{"formula": "tetragonal manganese cobalt selenide (MnCoSe2)", "sg": "P-4m2, No. 115", "xc": "rVV10", "remark": "doubtful", "E_form [eV per atom]": -0.27}
{"formula": "trigonal tin lead silicide (Sn3Pb2Si3)", "sg": "P3m1, No. 156", "xc": "AM05", "atomic volume [Å^3/atom]": 30.6}
{"formula": "cubic intermetallic MnIr3", "sg": "Pm-3m, No. 221", "xc": "r²SCAN", "remark": "without LO-TO splitting", "highest optical phonon frequency at Γ [cm^-1]": 201}
{"formula": "monoclinic CsRbHOF", "sg": "Cm, No. 8", "xc": "PBEsol", "mass density [g/cm^3]": 3.744, "mean distance to the closest neighbouring atom [Å]": 2.050, "a [Å]": 6.553, "lattice constant b [Å]": 5.893, "cell length c [Å]": 5.844, "β angle of the conventional unit cell [°]": 90.38}
{"formula": "orthorhombic tungsten niobium vanadium telluride (W2NbVTe8)", "sg": "Imm2, No. 44", "xc": "r²SCAN", "remark": "doubtful: so small a gap may close between the k-points", "calculated Eg [eV]": 0.02}
{"formula": "Mg2Zn3STe4", "sg": "R3m", "xc": "PBEsol", "E_form [eV per atom]": -0.57}
{"formula": "NaAgHgSiTe4", "sg": "I-4", "xc": "HISS", "min. optical phonon freq. at Γ (imag. as negative) [cm^-1]": 19.60}
{"formula": "tetragonal strontium calcium tin nitride (SrCaSn2N4)", "sg": "P4mm, No. 99", "xc": "PET-OMAD-S (machine-learned potential)", "remark": "without LO-TO splitting", "highest optical phonon frequency at Γ [cm^-1]": 703}
{"formula": "4H-Ag", "case": "-1.2% uniaxial strain along [11-20]", "xc": "PBEsol", "remark": "without LO-TO splitting", "highest optical phonon frequency at Γ [cm^-1]": 179}
{"formula": "monoclinic intermetallic Ti2Pt3", "sg": "C2/m, No. 12", "xc": "MACE-MPA-0 (machine-learned potential)", "min. optical phonon freq. at Γ (imag. as negative) [cm^-1]": 91.59}
{"formula": "BaMgC4", "sg": "Cmmm", "xc": "PBEsol", "CBM effective mass [m0]": 0.53}
{"formula": "LaScCu2O2Te2", "sg": "P4mm", "xc": "HSE06", "remark": "without LO-TO splitting", "highest optical phonon frequency at Γ [cm^-1]": 456}
{"formula": "hexagonal BiTeF", "sg": "P6_3mc, No. 186", "case": "-1% biaxial strain in the (0001) plane", "xc": "PET-MAD-S 1.6 (machine-learned potential)", "E_strain [meV/atom]": 1.597, "average in-plane stress (σxx + σyy)/2 (tensile > 0) [GPa]": -0.920}
{"formula": "trigonal SnMoS2Se2", "sg": "P3m1, No. 156", "xc": "rVV10", "electronic density of states near the Fermi level (within about 0.4 eV) [states/eV per atom]": 0.479}
{"formula": "monoclinic AlGa2P2Sb", "sg": "Cm, No. 8", "xc": "PBEsol", "remark": "doubtful: it relaxed to a cell whose proportions differ from the given one's by over 8%", "atomic volume [Å^3/atom]": 22.7}
{"formula": "tetragonal zirconium tantalum molybdenum germanide (ZrTaMo2Ge2)", "sg": "P4mm, No. 99", "xc": "HSE06", "electronic density of states near the Fermi level (within about 0.2 eV) [states/eV per atom]": 0.524}
{"formula": "orthorhombic Au2MgSiS4", "sg": "Pmn2_1, No. 31", "xc": "PBEsol", "E_form [eV per atom]": -0.55}
{"formula": "orthorhombic hafnium oxide (HfO2)", "sg": "Pmn2_1, No. 31", "xc": "RS-DDH", "calculated lowest direct bandgap [eV]": 6.252, "observed": "HfO2 (phase not stated): smallest direct gap = 5.9 eV"}
{"formula": "cubic aluminum indium selenide (Al3InSe4)", "sg": "Pm-3m, No. 221", "case": "+1.6% uniaxial strain along [110], other dimensions held", "xc": "HSE06", "calculated Eg [eV]": 0.00}
{"formula": "orthorhombic yttrium scandium indium nitride (Y2ScInN4)", "sg": "Cmmm, No. 65", "case": "at 5 GPa", "xc": "SCAN", "calculated Eg [eV]": 1.26}
{"formula": "rhombohedral Al2PAs", "sg": "R-3m, No. 166", "xc": "HSE06", "calculated Eg [eV]": 0.00}
{"formula": "tetragonal intermetallic Nb2RuCo", "sg": "P4/mmm, No. 123", "xc": "HSE06", "E_form [eV per atom]": 0.03}
{"formula": "pseudobrookite-type Sc2TiO5", "xc": "PET-OMat-S (machine-learned potential)", "remark": "without LO-TO splitting", "highest optical phonon frequency at Γ [cm^-1]": 747}
{"formula": "tetragonal francium rubidium selenide (FrRb3Se2)", "sg": "P-4m2, No. 115", "xc": "r²SCAN", "⟨ε∞⟩": 3.241, "n∞ (orientational average)": 1.800}